AlNbZn2 (space group P4/mmm, no. 123) was studied in r²SCAN, where its width of the hyperbolic range of photon energy equals 0.00 eV, its chroma C* equals 2, its lightness L* equals 73, its redness a* equals -2, its yellowness b* equals 0.00 and its least plasma energy over polarisations equals 4.80 eV. In2PdSn2 (space group P4bm, no. 100) was studied in r²SCAN, where its width of the hyperbolic range of photon energy equals 0.00 eV, its chroma C* equals 1, its lightness L* equals 89, its redness a* equals 0.00, its yellowness b* equals 0.00 and its least plasma energy over polarisations equals 5.09 eV.